DFT results

| compound | space group | case | functional | remark | θD^el [K] | experiment |
|---|---|---|---|---|---|---|
| Tl2FeF5 | P4/mmm | - | PET-OMat-S (machine-learned potential) | - | 157.4 | - |
| Pd2AsTe | P-6m2 | - | PBEsol | - | 199.4 | - |
| RbK3I4 | Cmmm | same cell size and shape as RbTl3I4 | PBEsol | - | 129.2 | - |
| Li7Cu | Fmmm | - | r²SCAN | - | 263.6 | - |
| BaYO6I | P312 | - | r²SCAN | - | 334.8 | - |
| CaTaO2 | C2/m | - | PET-OMat-S (machine-learned potential) | - | 415.9 | - |
| Ti5Si | Cmmm | - | PBEsol | doubtful: it relaxed to a cell whose proportions differ from the given one's by over 8% | 405.5 | - |
| Nb5In3 | Cmmm | - | r²SCAN | - | 328.0 | - |
| InAsS3Se | P1 | - | PBEsol | - | 180.8 | - |
| LaPdPtGe2 | F222 | F222-ordered | MACE-MPA-0 (machine-learned potential) | - | 215.6 | - |
| RbYbS2 | P6_3/mmc | - | PBEsol | - | 269.3 | - |
| VRhTe | F-43m | - | SOGGA | - | 227.8 | - |
| InAl5PSb5 | P3m1 | - | r²SCAN | - | 291.4 | - |
| γ-TiAl | P4/mmm | - | PBEsol | - | 559.5 | - |
| InAlB2N4 | I-42m | - | HSE06 | - | 869.8 | - |
| YSc2Si4 | Immm | - | HSE06 | - | 530.0 | - |
| CsIrS2 | P6_3/mmc | - | HISS | - | 300.3 | - |
| Ti3MoZn2 | Cmmm | - | r²SCAN | - | 365.0 | - |
| Ga2CS | I-42d | - | PBEsol | - | 488.9 | - |
| Sc3Pt4Zn2 | C2/m | - | PBEsol | - | 249.7 | - |
| Ti5Pt | C2/m | on the lattice of V5Pt | r²SCAN | - | 287.8 | - |
| HfZrW2C4 | P2/m | - | r²SCAN | - | 610.4 | - |
| Ti3Mo | Imma | - | EAM (force field) | doubtful: it relaxed to a cell whose proportions differ from the given one's by over 8% | 388.4 | Ti0.75Mo0.25 (alloy, bcc (β), Im-3m): Debye temperature = 320 K (calorimetric, low-temperature specific heat) |
| CaLaCd | I4mm | - | PBEsol | - | 188.4 | - |
| Mg2GdLi | I4/mmm | - | PET-OMat-S (machine-learned potential) | doubtful | 188.8 | - |
| VCoGe | P6_3mc | - | PET-OMat-S (machine-learned potential) | - | 351.4 | - |
| Nb6W5Ni | Immm | - | r²SCAN | - | 345.1 | - |
| YCuAlGa | Cmc2_1 | - | r²SCAN | - | 390.6 | - |
| SrLiBi | P-6m2 | - | HSE06 | - | 208.0 | - |
| Sn2BO3Br | P321 | - | PBEsol | - | 237.2 | - |
| Lu3Ru2Zn4 | C2/m | same cell size and shape as La3Ru2Zn4 | PBEsol | - | 172.8 | - |
| FeCu2 | P2_1/m | - | PET-OMat-S (machine-learned potential) | not the ground state | 381.9 | - |